compound & symmetry & case & functional & remark & result \\
\hline
RbTl$_2$TaSe$_4$ & I$\bar{4}$2m, no. 121 & - & HSE06 hybrid DFT & doubtful: it includes the strain energy of another functional's geometry & formation energy from the elements -0.86 eV/atom \\
K$_2$SCl$_4$Br$_2$ & I4/mmm, no. 139 & - & DFT (PBEsol) & without LO-TO splitting & highest Γ-point phonon frequency 346 cm⁻¹ \\
niobium monosulfide & I4$_1$md, no. 109 & - & PET-MAD-S 1.6 (machine-learned potential) & - & Debye temperature from elastic constants 421.5 K \\
GaSBr & Amm2 & - & SevenNet-0+D3(BJ) (machine-learned potential) & doubtful: it relaxed to a cell whose proportions differ from the given one's by over 8% & lowest ω$_{opt}$(Γ) (< 0 if imaginary) 69.15 cm⁻¹ \\
sodium monouranate & Pbam, no. 55 & applied [010]–[100] shear of +1.5% & r2SCAN meta-GGA & without LO-TO splitting & highest Γ-point phonon frequency 761 cm⁻¹ \\
zinc sulphide & P6$_3$mc, no. 186 & +2% (0001) biaxial strain & r2SCAN meta-GGA & - & ε$_⊥$ (normal to the (0001) plane) -1.153 % \\
Pb$_2$GeMgTe$_4$ & Cmmm, no. 65 & at 2 GPa & r2SCAN meta-GGA & - & calculated E$_g$ 0.00 eV \\
Ga3AlN2As2 & Pm & - & HSE06 hybrid DFT & - & D(E) averaged from about 0.2 eV below to about 0.2 eV above E$_F$ 0.009 states/eV per atom \\